Si: the Si(001) surface with 3 N and 2 O added, structure 16db6d
functional: PBEsol
energy from the start: -0.32 eV